{"formula": "monoclinic SnZrSr2O6", "sg": "P21/c", "xc": "r2SCAN", "vibrational free energy (50 K) [meV/atom]": 57, "vibrational free energy (100 K) [meV/atom]": 56, "vibrational free energy (200 K) [meV/atom]": 45, "vibrational free energy (298 K) [meV/atom]": 25, "vibrational free energy (600 K) [meV/atom]": -72, "vibrational free energy (1000 K) [meV/atom]": -256}
{"formula": "hexagonal TlHf2C", "sg": "P63/mmc", "xc": "r2SCAN", "vibrational free energy (50 K) [meV/atom]": 43, "vibrational free energy (100 K) [meV/atom]": 39, "vibrational free energy (200 K) [meV/atom]": 20, "vibrational free energy (298 K) [meV/atom]": -9, "vibrational free energy (600 K) [meV/atom]": -137, "vibrational free energy (1000 K) [meV/atom]": -364}
{"formula": "CuRh2O4", "sg": "I41/amd", "xc": "r2SCAN", "vibrational free energy (50 K) [meV/atom]": 67, "vibrational free energy (100 K) [meV/atom]": 65, "vibrational free energy (200 K) [meV/atom]": 57, "vibrational free energy (298 K) [meV/atom]": 41, "vibrational free energy (600 K) [meV/atom]": -43, "vibrational free energy (1000 K) [meV/atom]": -210}
{"formula": "orthorhombic SrFe3P3O12", "sg": "Imma", "xc": "r2SCAN+U", "vibrational free energy (50 K) [meV/atom]": 86, "vibrational free energy (100 K) [meV/atom]": 85, "vibrational free energy (200 K) [meV/atom]": 77, "vibrational free energy (298 K) [meV/atom]": 63, "vibrational free energy (600 K) [meV/atom]": -13, "vibrational free energy (1000 K) [meV/atom]": -165}
{"formula": "anti-K2NiF4-type Ca4Sb2O", "xc": "r2SCAN+rVV10", "vibrational free energy (50 K) [meV/atom]": 32, "vibrational free energy (100 K) [meV/atom]": 28, "vibrational free energy (200 K) [meV/atom]": 9, "vibrational free energy (298 K) [meV/atom]": -21, "vibrational free energy (600 K) [meV/atom]": -155, "vibrational free energy (1000 K) [meV/atom]": -391}
{"formula": "orthorhombic GaNaK2As2", "sg": "Ibam", "xc": "r2SCAN+rVV10", "vibrational free energy (50 K) [meV/atom]": 24, "vibrational free energy (100 K) [meV/atom]": 19, "vibrational free energy (200 K) [meV/atom]": -4, "vibrational free energy (298 K) [meV/atom]": -38, "vibrational free energy (600 K) [meV/atom]": -187, "vibrational free energy (1000 K) [meV/atom]": -445}
{"formula": "orthorhombic CrCuSrS3", "sg": "Cmcm", "xc": "r2SCAN", "vibrational free energy (50 K) [meV/atom]": 36, "vibrational free energy (100 K) [meV/atom]": 33, "vibrational free energy (200 K) [meV/atom]": 16, "vibrational free energy (298 K) [meV/atom]": -10, "vibrational free energy (600 K) [meV/atom]": -134, "vibrational free energy (1000 K) [meV/atom]": -358}
{"formula": "orthorhombic Mo3Sc2O12", "sg": "Pbcn", "xc": "r2SCAN", "vibrational free energy (50 K) [meV/atom]": 71, "vibrational free energy (100 K) [meV/atom]": 69, "vibrational free energy (200 K) [meV/atom]": 57, "vibrational free energy (298 K) [meV/atom]": 38, "vibrational free energy (600 K) [meV/atom]": -56, "vibrational free energy (1000 K) [meV/atom]": -235}